DFT results

Within DFT (r2SCAN), beta′-Mg9Si5(0001) (outermost layer Mg3Si, subsurface Si) is found to have an outward relaxation of surface Si atoms relative to the slab center of 0.01 Å and an outward relaxation of surface Mg atoms relative to the slab center of -0.15 Å.
Ti3Bi(100) (#223) (outermost layer a half layer of Ti, subsurface Ti2Bi) was studied in DFT (r2SCAN), where its outward relaxation of surface Ti atoms relative to the slab center equals -0.20 Å.
Within DFT (r2SCAN), the (211) surface of Zr2Fe (I4/mcm) (ending in Fe over Zr) is found to have an outward relaxation of surface Fe atoms relative to the slab center of -0.05 Å.
BaLaRh4(110) (#216) (outermost layer a half layer of Rh, subsurface BaLaRh2) was studied in DFT (r2SCAN), where its outward relaxation of surface Rh atoms relative to the slab center equals -0.28 Å.
Within DFT (r2SCAN), YRuB2(101) (#62) (outermost layer YRu, subsurface Y) is found to have an outward relaxation of surface Y atoms relative to the slab center of 0.00 Å and an outward relaxation of surface Ru atoms relative to the slab center of -0.29 Å.
Nb3As(001) (#86) (outermost layer Nb (out of NbAs), subsurface As (out of NbAs) and 2 Nb) was studied in DFT (r2SCAN), where its outward relaxation of surface Nb atoms relative to the slab center equals -0.37 Å.
Ta3Pd2(001) (#139) (outermost layer Pd, subsurface Ta) was studied in DFT (r2SCAN), where its outward relaxation of surface Pd atoms relative to the slab center equals -0.03 Å.
Within DFT (r2SCAN), the (001) surface of ZrMnRh2 (P4/mmm) (ending in half a plane of ZrMn over 2 Rh) is found to have an outward relaxation of surface Zr atoms relative to the slab center of -0.19 Å and an outward relaxation of surface Mn atoms relative to the slab center of -0.35 Å.
AgFe2Mo3O12(001) (#2) (outermost layer 2 O, subsurface O and FeO) was studied in r2SCAN+U, where its outward relaxation of surface O atoms relative to the slab center equals 0.00 Å.
Within r2SCAN+U, cubic SrMnO3(211) (outermost layer a half layer of O, subsurface SrMnO) is found to have an outward relaxation of surface O atoms relative to the slab center of 0.40 Å.
BiAs3S6(10-2) (#11) (outermost layer Bi, subsurface S) was studied in r2SCAN+rVV10, where its outward relaxation of surface Bi atoms relative to the slab center equals -0.11 Å.
Within DFT (r2SCAN), La6In2CO(111) (#225) (outermost layer a half layer of O, subsurface La3In) is found to have an outward relaxation of surface O atoms relative to the slab center of -0.58 Å.